Calculated properties

transition-state theory on HSE06-D3(BJ)//r2SCAN+rVV10 run on dried amorphous SiO2, with strained, exposed Si and 1.4 free OH per nm², reaction [C6H5N]H* + MoO2Cl2 → [C6H5N]MoO2Cl* + HCl at a full inhibitor layer of aniline (bound by aniline → C6H6N* + H*; 1.4 per nm²), 1.45 nm² cell, gas at 10 Pa (remark: not checked against measurements; one patch of a glass that a learned potential made; the slab has a lower form; with estimated vibrations) finished: Arrhenius activation energy of the reaction from the adsorbed state (400 °C) = 1.26 eV, log10 of the rate constant of the reaction from the adsorbed state in s⁻¹ (400 °C) = 3.8, log10 of the reverse rate constant in s⁻¹ (400 °C) = 8.8, log10 of the reaction probability per collision (400 °C) = -9.0
transition-state theory on r2SCAN+rVV10 run on clean tungsten (110) surface, reaction [C8H19O3P]* + Mo(CO)6 → [C8H19O3P]Mo(CO)5* + CO at a full inhibitor layer of octylphosphonic acid (bound by OctPO3H2 → PC8H18O3* + ½ H2; 5.4 per nm²), 1.48 nm² periodic slab, gas held at 10 Pa (remark: not checked against measurements; from a constrained structure, not a true saddle; with estimated vibrations) finished: Arrhenius activation energy of the reaction from the adsorbed state (250 °C) = 6.95 eV, log10 of the prefactor of the reaction from the adsorbed state in s⁻¹ (250 °C) = 10.0, log10 of the rate constant of the reaction from the adsorbed state in s⁻¹ (250 °C) = -56.9, log10 of the reaction probability per collision (250 °C) = -69.5
transition-state theory on r2SCAN+rVV10 run on clean ruthenium (0001) surface, reaction [S]* + HfCp(NMe2)3 → NMe2* + [S]Hf(C5H5)(NMe2)2* (HfCp(NMe2)3 = (cyclopentadienyl)tris(dimethylamido)hafnium) at a full inhibitor layer of benzenethiol (bound by PhSH → C6H5* + S* + ½ H2; 1.9 per nm²), 1.57 nm² periodic slab, gas held at 10 Pa (remark: not checked against measurements; from a constrained structure, not a true saddle; with estimated vibrations) finished: Arrhenius activation energy of the reaction from the adsorbed state (250 °C) = 1.76 eV, log10 of the prefactor of the reaction from the adsorbed state in s⁻¹ (250 °C) = 8.4, log10 of the rate constant of the reaction from the adsorbed state in s⁻¹ (250 °C) = -8.6, log10 of the reverse rate constant in s⁻¹ (250 °C) = 2.7, log10 of the forward rate per site in s⁻¹, ignoring the reverse reaction (250 °C) = -15.6
transition-state theory on optB88-vdW//r2SCAN+rVV10 run on amorphous Si3N4 film surface with NH2 and NH site densities of 4.3 and 4.3 nm⁻², respectively, reaction N-H* + Mo(NMe2)4 → N-Mo(NMe2)3* + HNMe2 (Mo(NMe2)4 = tetrakis(dimethylamido)molybdenum) at a full inhibitor layer of acetic acid (bound by AcOH + NH2* → C2H3O2* + NH3; 4.3 per nm²), 1.16 nm² periodic slab, gas held at 10 Pa (remark: not checked against measurements; its edge-sharing tetrahedra may be unusually reactive; one patch of a glass that a learned potential made; the slab has a lower form; with estimated vibrations) finished: Arrhenius activation energy of the reaction from the adsorbed state (250 °C) = 1.89 eV, log10 of the rate constant of the reaction from the adsorbed state in s⁻¹ (250 °C) = -6.2, log10 of the reaction probability per collision (250 °C) = -16.9
transition-state theory on r2SCAN+rVV10 run on clean copper (111) surface, reaction HfCp(NMe2)3 → C11H22HfN3* + H* (by C-H scission; HfCp(NMe2)3 = (cyclopentadienyl)tris(dimethylamido)hafnium) at a full inhibitor layer of benzenethiol (bound by PhSH → C6H5S* + ½ H2; 5.4 per nm²), less one molecule per cell,, 1.48 nm² periodic slab, gas held at 10 Pa (remark: not checked against measurements; a higher saddle may lie on the way; a surface atom is drawn up, over an unknown barrier; an unconfirmed saddle; with estimated vibrations) finished: Arrhenius activation energy of the reaction from the adsorbed state (250 °C) = 2.88 eV, log10 of the prefactor of the reaction from the adsorbed state in s⁻¹ (250 °C) = 12.7, log10 of the rate constant of the reaction from the adsorbed state in s⁻¹ (250 °C) = -15.0, log10 of the reaction probability per collision (250 °C) = -28.6
transition-state theory on HSE06-D3(BJ)//r2SCAN+rVV10 run on amorphous Al2O3 with 7.2×10¹⁴ OH/cm², reaction OH* + PhSH → SPh* + H2O (PhSH = benzenethiol), 1.11 nm² periodic slab, gas held at 10 Pa (remark: r2SCAN+rVV10 missed its lab check on sticking probabilities; a lower path may exist; one patch of a glass that a learned potential made; the slab has a lower form) finished: Arrhenius activation energy of the reaction from the adsorbed state (250 °C) = 0.82 eV, log10 of the rate constant of the reaction from the adsorbed state in s⁻¹ (250 °C) = 3.3, log10 of the reverse rate constant in s⁻¹ (250 °C) = 11.2, log10 of the reaction probability per collision (250 °C) = -3.8
transition-state theory on HSE06-D3(BJ)//r2SCAN+rVV10 run on amorphous HfO2 with 6.7×10¹⁴ OH/cm², reaction O-H* + HfCp(NMe2)3 → O-Hf(C5H5)(NMe2)2* + HNMe2 (HfCp(NMe2)3 = (cyclopentadienyl)tris(dimethylamido)hafnium) at a full inhibitor layer of trichloro(propyl)silane (bound by Si(nPr)Cl3 + H* → SiC3H7Cl2* + HCl; 2.5 per nm²), less one molecule per cell,, 1.19 nm² periodic slab, gas held at 10 Pa (remark: not checked against measurements; a surface atom is drawn up, over an unknown barrier; from a constrained structure, not a true saddle; one patch of a glass that a learned potential made; the top may be a constrained point on the way into the layer; with estimated vibrations) finished: Arrhenius activation energy of the reaction from the adsorbed state (250 °C) = 1.55 eV, log10 of the rate constant of the reaction from the adsorbed state in s⁻¹ (250 °C) = -6.8, log10 of the reverse rate constant in s⁻¹ (250 °C) = 5.4, log10 of the reaction probability per collision (250 °C) = -15.0